Crystal	Case	Method	Remark	Log10 of the binding constant at 25 °C
displacement of 2 H₂O from aqueous [In(H₂O)₆]³⁺ by one C₅H₁₀NO₂S⁻ anion to form [In(C₅H₁₀NO₂S)(H₂O)₄]²⁺	ligand, in any protonation state: L-methioninate	PBE0-D3(BJ)/SMD//B3LYP-D4 with 12 explicit outer waters	the same calculation in ωB97M-V/SMD missed its lab check; the method's mean absolute error on like measurements is 2.2 log units	8.0